First-principles data

At the DFT-r2SCAN level, hydrogen trapped by the nickel vacancy in NiSi (nickel monosilicide) (No. 62) (H coordinated by 1 Ni and 1 Si) shows a d$_{min}$(H-Ni) of 1.55 Å, a d$_{min}$(H-Si) of 1.74 Å and a distance from H to the nearest ideal Ni lattice site (vacant) of 1.17 Å. At the DFT-r2SCAN level, H trapped at a vacancy of Ni in NiAl (Pm-3m) (H next to 1 Ni) shows a d$_{min}$(H-Ni) of 1.55 Å and a distance from H to the nearest ideal Ni lattice site (vacant) of 1.30 Å.